At the MACE-MPA-0 (machine-learned potential) level, InGaPSb [R3m, rhombohedral] (under biaxial strain of +1.5% in the (0001) plane, other dimensions fixed) shows an energy relative to the unstrained cell of 5.110 meV/atom and a mean in-plane stress, positive in tension of 1.883 GPa.

According to r2SCAN+D3(BJ), NaCl-type NaBr ((111) biaxial strain, ε = +0.75%) has an energy relative to the unstrained cell of 0.354 meV/atom and a mean in-plane stress, positive in tension of 0.305 GPa.

According to Stillinger-Weber (force field), Cd2Zn4S3Te3 [Cm, monoclinic] (under biaxial strain of +3% in the (001) plane, other dimensions fixed) has an energy relative to the unstrained cell of 21.44 meV/atom and a mean in-plane stress, positive in tension of 4.194 GPa.

At the optB88-vdW level, RbLiTa2O6 [Pmm2, orthorhombic] (-1% uniaxial deformation along [100]) shows an energy relative to the unstrained cell of 1.346 meV/atom and a uniaxial stress, positive in tension of -3.212 GPa.

At the MACE-MPA-0 (machine-learned potential) level, Fe5Co3 [C2/m] (+1.2% biaxial strain in the (001) plane) shows an energy relative to the unstrained cell of 3.621 meV/atom and a mean in-plane stress, positive in tension of 4.073 GPa.

At the PET-OMat-S (machine-learned potential) level, Ni3Fe [Pmmn, orthorhombic] ((001) biaxial strain, ε = +1%) shows an energy relative to the unstrained cell of 2.255 meV/atom and a mean in-plane stress, positive in tension of 3.251 GPa.

At the DFT-LDA level, t-Se (-0.75% uniaxial deformation along [11-20]) (remark: doubtful: it relaxed to a cell whose proportions differ from the given one's by over 8%) shows an energy relative to the unstrained cell of 0.157 meV/atom and a uniaxial stress, positive in tension of -0.288 GPa.

According to rigid-ion Morse (force field), GeO2 [Pccn, orthorhombic] ((001) biaxial strain, ε = +1.5%) has an energy relative to the unstrained cell of 2.914 meV/atom and a mean in-plane stress, positive in tension of 1.903 GPa.

According to PET-OMAD-S (machine-learned potential), half-Heusler ZrCoBi (-1.5% uniaxial deformation along [110]) has an energy relative to the unstrained cell of 1.982 meV/atom and a uniaxial stress, positive in tension of -2.241 GPa.

At the SevenNet-l3i5 (machine-learned potential) level, ordered In0.8Ga0.2Sb [Cm, monoclinic] (under biaxial strain of +2.4% in the (001) plane, other dimensions fixed) shows an energy relative to the unstrained cell of 9.732 meV/atom and a mean in-plane stress, positive in tension of 1.766 GPa.

According to PET-OMat-S (machine-learned potential), AgCrS2 [R3m, rhombohedral] ((0001) biaxial strain, ε = +2%) has an energy relative to the unstrained cell of 4.949 meV/atom and a mean in-plane stress, positive in tension of 2.112 GPa.

According to GFN1-xTB (tight binding), Co3NiSi4 [R3, rhombohedral] ((11-20) biaxial strain, ε = +1%) has an energy relative to the unstrained cell of 1.609 meV/atom and a mean in-plane stress, positive in tension of 2.103 GPa.

According to GFN1-xTB (tight binding), wurtzite InN [P63mc, hexagonal] ([0001]–[1-100] shear strain: +2.4%) has an energy relative to the unstrained cell of 0.719 meV/atom and a shear stress of 0.551 GPa.

At the PET-OMAD-S (machine-learned potential) level, a sheet of GeSe (+1.2% uniaxial strain along the shortest lattice vector) shows an energy relative to the unstrained cell of 0.470 meV/atom and a uniaxial stress, positive in tension of 0.321 N/m.

According to PET-OMat-S (machine-learned potential), CrPdOSe [Cm] (+1.12% shear strain between [010] and [100]) (remark: doubtful: it relaxed to a cell whose proportions differ from the given one's by over 8%) has an energy relative to the unstrained cell of 0.320 meV/atom and a shear stress of 0.496 GPa.

At the SevenNet-0 (machine-learned potential) level, PbCdSe2 [R-3m, rhombohedral] ((0001) biaxial strain, ε = +1.5%) shows an energy relative to the unstrained cell of 2.691 meV/atom and a mean in-plane stress, positive in tension of 1.056 GPa.

According to DFT-LDA, Ag3Cu3Sn2 [Pmm2] (+1.5% biaxial strain in the (100) plane) (remark: doubtful) has an energy relative to the unstrained cell of 2.126 meV/atom.

At the r2SCAN meta-GGA level, HP3-SiS2 ((001) biaxial strain, ε = -0.8%) shows an energy relative to the unstrained cell of 0.391 meV/atom and a mean in-plane stress, positive in tension of -0.194 GPa.

At the DFT (PBE) level, ordered Mg0.25Zn0.75O [Cm, monoclinic] (+3% strain along the [001] axis, no transverse cell relaxation) shows an energy relative to the unstrained cell of 6.071 meV/atom and a uniaxial stress, positive in tension of 5.456 GPa.

According to MACE-MPA-0 (machine-learned potential), SnGe3 [P3m1] (+0.5% uniaxial strain along [0001]) has an energy relative to the unstrained cell of 0.203 meV/atom and a uniaxial stress, positive in tension of 0.496 GPa.

According to MACE-MPA-0 (machine-learned potential), Cd3Ga2SnO8 [Cm, monoclinic] ((100) biaxial strain, ε = -1%) has an energy relative to the unstrained cell of 1.610 meV/atom and a mean in-plane stress, positive in tension of -1.965 GPa.

At the SevenNet-0 (machine-learned potential) level, GaAl5P6 [Cm, monoclinic] (-1.6% uniaxial deformation along [010]) shows an energy relative to the unstrained cell of 1.462 meV/atom and a uniaxial stress, positive in tension of -1.372 GPa.

According to r2SCAN+rVV10, 2H-WSe2 [P63/mmc] (-1.5% biaxial strain in the (0001) plane) has an energy relative to the unstrained cell of 7.311 meV/atom and a mean in-plane stress, positive in tension of -3.829 GPa.

At the SevenNet-0 (machine-learned potential) level, SnSi5C6 [C2, monoclinic] ((100) biaxial strain, ε = +2.4%) shows an energy relative to the unstrained cell of 17.27 meV/atom and a mean in-plane stress, positive in tension of 9.937 GPa.

At the DFT (PBEsol) level, ordered PbS0.25Se0.75 [I4/mmm, tetragonal] (+2.25% strain along the [001] axis, no transverse cell relaxation) shows an energy relative to the unstrained cell of 5.400 meV/atom and a uniaxial stress, positive in tension of 2.683 GPa.

According to MACE-MPA-0 (machine-learned potential), h-MgO [P63/mmc] (+2.25% uniaxial strain along [0001], other dimensions held) has an energy relative to the unstrained cell of 3.960 meV/atom and a uniaxial stress, positive in tension of 4.811 GPa.

According to SevenNet-0 (machine-learned potential), HfO2 [Pbca] (+0.8% biaxial strain in the (001) plane) has an energy relative to the unstrained cell of 1.816 meV/atom and a mean in-plane stress, positive in tension of 3.115 GPa.

At the PET-MAD-S 1.6 (machine-learned potential) level, InGaSnO5 [P2/m, monoclinic] ((001) biaxial strain, ε = -3%) shows an energy relative to the unstrained cell of 19.61 meV/atom and a mean in-plane stress, positive in tension of -8.050 GPa.

According to DFT (PBEsol), ordered Sn0.5Ge2.5N4 [Pm, monoclinic] ((001) biaxial strain, ε = -3.6%) has an energy relative to the unstrained cell of 29.96 meV/atom and a mean in-plane stress, positive in tension of -10.46 GPa.

At the PET-MAD-S 1.6 (machine-learned potential) level, 6H-ZnSe [P63mc, hexagonal] (+3% uniaxial deformation along [1-100]) shows an energy relative to the unstrained cell of 4.869 meV/atom and a uniaxial stress, positive in tension of 2.341 GPa.

According to MACE-MPA-0 (machine-learned potential), IrAl2 [P4/mmm, tetragonal] (+1% uniaxial deformation along [110]) has an energy relative to the unstrained cell of 0.634 meV/atom and a uniaxial stress, positive in tension of 1.184 GPa.

According to SevenNet-l3i5 (machine-learned potential), K2Na2OI2 [I4/mmm, tetragonal] ([100]–[001] shear strain: +1.8%) has an energy relative to the unstrained cell of 0.173 meV/atom and a shear stress of 0.097 GPa.